Computed values

An Al-on-Ge substitution (AlGe) in chalcopyrite MgGeAs2 was studied in the study of a defect (r2SCAN, against HSE06's band edges), where its formation energy of the defect with the Fermi level at mid-gap, under growth conditions that favour it equals 0.28 eV.

Ga on Hf's site in Hf(CN2)2 [Pbcn] was studied in the study of a defect (r2SCAN, against HSE06's band edges, with one trapped carrier's self-interaction removed), where its formation energy of the defect with the Fermi level at mid-gap, under growth conditions that favour it equals 2.07 eV.

Within the study of a defect (r2SCAN+rVV10, against HSE06's band edges), a Ga-on-Ge substitution (GaGe) in orthorhombic ordered GeSe0.5S0.5 [#26] is found to have a formation energy of the defect with the Fermi level at mid-gap, under growth conditions that favour it of 0.92 eV.

Within the study of a defect (r2SCAN, against HSE06's band edges), Pd on Sn's site in Cd2SnSiP4 [I-4] is found to have a formation energy of the defect with the Fermi level at mid-gap, under growth conditions that favour it of 2.43 eV.

Interstitial N in cubic BaZrO3 [Pm-3m] was studied in the study of a defect (r2SCAN, against HSE06's band edges), where its formation energy of the defect with the Fermi level at mid-gap, under growth conditions that favour it equals 4.89 eV and its midgap interstitial formation energy E_form relative to the elemental phase equals 3.86 eV.

Within the study of a defect (r2SCAN+rVV10, against HSE06's band edges), a Sn-on-Se substitution (SnSe) in 2H-WSe2 is found to have a formation energy of the defect with the Fermi level at mid-gap, under growth conditions that favour it of 2.29 eV.

Within the study of a defect (r2SCAN, against HSE06's band edges), interstitial S (S_i) in orthorhombic Ca2ZrO4 [#55] is found to have a formation energy of the defect with the Fermi level at mid-gap, under growth conditions that favour it of 3.73 eV and a midgap interstitial formation energy E_form relative to the elemental phase of 2.94 eV.

A Ta-on-Ti substitution (TaTi) in monoclinic La2Ti2O7 was studied in the study of a defect (r2SCAN, against HSE06's band edges, with one trapped carrier's self-interaction removed), where its formation energy of the defect with the Fermi level at mid-gap, under growth conditions that favour it equals -1.61 eV.

Interstitial Sc (Sc_i) in trigonal GeSb4Te7 was studied in the study of a defect (r2SCAN+rVV10, against HSE06's band edges), where its formation energy of the defect with the Fermi level at mid-gap, under growth conditions that favour it equals 1.95 eV and its midgap interstitial formation energy E_form relative to the elemental phase equals -1.44 eV.

Interstitial K in Cd4SeS3 [Pmn21] was studied in the study of a defect (r2SCAN, against HSE06's band edges), where its formation energy of the defect with the Fermi level at mid-gap, under growth conditions that favour it equals 0.78 eV and its midgap interstitial formation energy E_form relative to the elemental phase equals -0.75 eV.

Interstitial F (F_i) in monoclinic Y2MoO6 was studied in the study of a defect (r2SCAN, against HSE06's band edges), where its formation energy of the defect with the Fermi level at mid-gap, under growth conditions that favour it equals 1.47 eV and its midgap interstitial formation energy E_form relative to the elemental phase equals -1.73 eV.

Interstitial Cu in MgCdGe2As4 [I-4] was studied in the study of a defect (r2SCAN+rVV10, against HSE06's band edges), where its formation energy of the defect with the Fermi level at mid-gap, under growth conditions that favour it equals 1.10 eV and its midgap interstitial formation energy E_form relative to the elemental phase equals 1.05 eV.